Simulation summary

compound; system; theory; remark; result
a free-standing (-101) film of 8 cation layers cut from monoclinic (P21/c) ZrO2; with 3 NH3 taken up on each face per 35 Å² cell; r2SCAN+rVV10; "not checked against measurements; some molecules are loosely bound and turn easily; sensitive to the arrangement of H"; "spacing between cation layers 1 and 2 (counted from the face with the higher vacuum level) 1.896 Å; spacing between cation layers 2 and 3 (counted from the face with the higher vacuum level) 2.037 Å; spacing between cation layers 3 and 4 (counted from the face with the higher vacuum level) 1.996 Å; spacing between cation layers 4 and 5 (counted from the face with the higher vacuum level) 1.987 Å; spacing between cation layers 5 and 6 (counted from the face with the higher vacuum level) 1.998 Å; spacing between cation layers 6 and 7 (counted from the face with the higher vacuum level) 2.012 Å"
a free-standing (010) film of 6 cation layers cut from monoclinic (P21/c) Hf0.5Zr0.5O2; Hf and Zr in alternate planes, with 1 × (O replaced by 2 F) on each face per 27 Å² cell; r2SCAN+rVV10; not checked against measurements; "spacing between cation layers 1 and 2 (counted from the face with the higher vacuum level) 2.603 Å; spacing between cation layers 2 and 3 (counted from the face with the higher vacuum level) 2.615 Å; spacing between cation layers 3 and 4 (counted from the face with the higher vacuum level) 2.602 Å; spacing between cation layers 4 and 5 (counted from the face with the higher vacuum level) 2.606 Å; spacing between cation layers 5 and 6 (counted from the face with the higher vacuum level) 2.604 Å"
T-phase (P42/nmc) HfO2 (101) film with 8 layers of metal ions and vacuum on both sides; lattice allowed to relax in the film plane, areas evaluated as cut, nothing adsorbed, axes of the 3.6 × 3.6 × 5.2 Å cell; r2SCAN+rVV10; "not checked against measurements; the film left that phase as it relaxed, and what it became depends on the search"; "spacing between cation layers 1 and 2 (counted from the surface, mean of both faces) 3.470 Å; spacing between cation layers 2 and 3 (counted from the surface, mean of both faces) 3.487 Å; spacing between cation layers 3 and 4 (counted from the surface, mean of both faces) 3.495 Å; spacing between cation layers 4 and 5 (counted from the surface, mean of both faces) 3.497 Å"